Calculated properties

Compound & Space group & Functional & Strongest infrared line [cm-1] & Strongest infrared line's intensity [km/mol] & Total infrared intensity [km/mol] & Highest polar longitudinal frequency [cm-1] \\
\hline
hexagonal KCaP3O9 & P-6c2 & r²SCAN & 1244 & 2157 & 8942 & 1334 \\
SiAsSe3 & R-3 & r2SCAN+rVV10 and r2SCAN & 402 & 674 & 1402 & 421 \\